Simulation summary

With r2SCAN, we obtain for a Ga atom (bonded to 5 O at 1.88 to 2.16 Å) in amorphous 3:1:1 indium-gallium-zinc oxide (pristine, quenched model 5) (remark: such values missed their lab check; a learned potential made the glass) a C_Q(⁷¹Ga) of 11.1 MHz and an electric field gradient asymmetry parameter of 0.53.
Calculations on a Ga atom (bonded to 5 O; 3.45 Å from the defect) at an O vacancy with one H 3.7 Å away (charge +1; as H on metal; the missing O was bonded to 3 In and 2 Zn; the metals nearest to the vacant site are Zn at 2.2 Å, In at 2.2 Å, In at 2.3 Å, In at 2.5 Å and Zn at 2.5 Å) in amorphous 2:1:3 indium-gallium-zinc oxide with LAK on r²SCAN geometries (remark: such values missed their lab check; a learned potential made the glass) yield a C_Q(⁷¹Ga) of -20.4 MHz.
With HSE06 on r²SCAN geometries, we obtain for a Ga atom (bonded to 4 O; 3.56 Å from the defect) at an O vacancy (charge +2; the missing O was bonded to 2 In, 1 Ga and 1 Zn; nearest metals Zn at 2.2 Å, In at 2.3 Å, In at 2.3 Å, Ga at 2.9 Å and Ga at 3.2 Å) in amorphous 1:3:2 indium-gallium-zinc oxide (remark: such values missed their lab check; a learned potential made the glass; the sign means little, as η is near 1) a C_Q(⁷¹Ga) of -18.5 MHz.
With HSE06 on r²SCAN geometries, we obtain for a Ga atom (bonded to 4 O at 1.82 to 1.89 Å) in non-crystalline In-Ga oxide of metal composition In:Ga = 1:2 (pristine, quenched model 5) (remark: such values missed their lab check; a learned potential made the glass) a C_Q(⁷¹Ga) of -15.9 MHz.
With HSE06 on r²SCAN geometries, we obtain for a Ga atom (bonded to 4 O at 1.80 to 1.92 Å) in non-crystalline Ga-Zn oxide of metal composition Ga:Zn = 1:1 (pristine, quenched model 6) (remark: such values missed their lab check; a learned potential made the glass) a C_Q(⁷¹Ga) of -15.0 MHz.
Calculations on a Ga atom (bonded to 5 O; to 4 O without the defect; 3.99 Å from the defect) at an O vacancy holding one H (charge -1; as H on metal; the missing O was bonded to 1 In and 3 Zn; nearest metals Zn at 1.7 Å, Zn at 1.9 Å, In at 2.0 Å, Zn at 2.1 Å and Zn at 3.3 Å) in amorphous 3:1:2 indium-gallium-zinc oxide with r2SCAN (remark: such values missed their lab check; a learned potential made the glass; it may ionize in a larger cell; metals trap two of the electrons, and in HSE06 such forms are almost never as stable as charge +1) yield a C_Q(⁷¹Ga) of 21.8 MHz and an electric field gradient asymmetry parameter of 0.44.
Calculations on a Ga atom (bonded to 4 O; 3.42 Å from the defect) at interstitial H (charge +1; as a hydroxyl; nearest metals Ga at 2.5 Å, Ga at 2.5 Å, Ga at 2.6 Å, Ga at 2.8 Å and Ga at 2.8 Å) in amorphous Ga2O3 with LAK on r²SCAN geometries (remark: such values missed their lab check; a learned potential made the glass) yield a C_Q(⁷¹Ga) of -12.8 MHz.
Calculations on a Ga atom (bonded to 4 O at 1.81 to 1.90 Å) in non-crystalline In-Ga oxide of metal composition In:Ga = 1:5 (pristine, quenched model 6) with r2SCAN (remark: such values missed their lab check; a learned potential made the glass) yield a C_Q(⁷¹Ga) of -19.9 MHz and an electric field gradient asymmetry parameter of 0.45.
With r2SCAN, we obtain for a Ga atom (bonded to 4 O at 1.81 to 1.88 Å) (the lower in coupling of 2 such) in non-crystalline Ga-Zn oxide of metal composition Ga:Zn = 2:1 (pristine, quenched model 5) (remark: such values missed their lab check; a learned potential made the glass) a C_Q(⁷¹Ga) of 10.3 MHz and an electric field gradient asymmetry parameter of 0.60.
Calculations on a Ga atom (bonded to 4 O at 1.80 to 1.85 Å) in non-crystalline Ga-Zn oxide of metal composition Ga:Zn = 5:1 (pristine, quenched model 7) with r2SCAN (remark: such values missed their lab check; a learned potential made the glass) yield a C_Q(⁷¹Ga) of 13.1 MHz and an electric field gradient asymmetry parameter of 0.38.
Calculations on a Ga atom (bonded to 5 O; 3.88 Å from the defect) at an O vacancy (charge +2; the missing O was bonded to 4 In; nearest metals In at 2.2 Å, In at 2.4 Å, In at 2.6 Å, In at 2.7 Å and In at 3.5 Å) in non-crystalline In-Ga oxide of metal composition In:Ga = 2:1 with LAK on r²SCAN geometries (remark: such values missed their lab check; a learned potential made the glass) yield a C_Q(⁷¹Ga) of 6.3 MHz.
With LAK on r²SCAN geometries, we obtain for a Ga atom (bonded to 4 O; 3.46 Å from the defect) at an O vacancy (charge +2; the missing O was bonded to 1 In, 1 Ga and 1 Zn; nearest metals Zn at 1.8 Å, In at 2.3 Å, Ga at 2.5 Å, Ga at 3.5 Å and In at 4.0 Å) in low-density amorphous InGaZnO$_{4}$ (5.24 g/cm³) (remark: such values missed their lab check; a learned potential made the glass; includes a lasting rearrangement of the glass) a C_Q(⁷¹Ga) of -17.1 MHz.
With HSE06 on r²SCAN geometries, we obtain for a Ga atom (bonded to 4 O; 3.00 Å from the defect) at interstitial H (charge -1; as H on metal; nearest metals Zn at 1.8 Å, In at 1.9 Å, Ga at 2.6 Å, Ga at 3.0 Å and In at 3.0 Å) in amorphous 3:2:1 indium-gallium-zinc oxide (remark: such values missed their lab check; a learned potential made the glass; usually not the lowest form at this charge) a C_Q(⁷¹Ga) of -8.8 MHz.
With LAK on r²SCAN geometries, we obtain for a Ga atom (bonded to 4 O; 3.00 Å from the defect) at an O vacancy holding one H (charge -1; as H on metal; the missing O was bonded to 1 In, 1 Ga and 1 Zn; nearest metals Zn at 1.7 Å, Ga at 1.9 Å, In at 2.6 Å, Ga at 3.0 Å and Ga at 3.4 Å) in amorphous 1:2:1 indium-gallium-zinc oxide (remark: such values missed their lab check; a learned potential made the glass; it may ionize in a larger cell; metals trap two of the electrons, and in HSE06 such forms are almost never as stable as charge +1) a C_Q(⁷¹Ga) of -19.0 MHz.
With HSE06 on r²SCAN geometries, we obtain for a Ga atom (bonded to 4 O; 3.56 Å from the defect) at an O vacancy with one H 2.5 Å away (charge +1; as H on metal; the missing O was bonded to 3 Ga; the metals nearest to the vacant site are Ga at 1.8 Å, Ga at 2.2 Å, Ga at 2.3 Å, Zn at 2.8 Å and Ga at 3.1 Å) in amorphous 1:4:1 indium-gallium-zinc oxide (remark: such values missed their lab check; a learned potential made the glass; the sign means little, as η is near 1) a C_Q(⁷¹Ga) of -14.9 MHz.
With LAK on r²SCAN geometries, we obtain for a Ga atom (bonded to 5 O; 2.58 Å from the defect) at an O vacancy (charge 0; the missing O was bonded to 2 In and 2 Ga; nearest metals Ga at 1.7 Å, In at 1.9 Å, Ga at 2.6 Å, In at 2.7 Å and Ga at 3.6 Å) in amorphous 2:3:1 indium-gallium-zinc oxide (remark: such values missed their lab check; a learned potential made the glass) a C_Q(⁷¹Ga) of 24.4 MHz.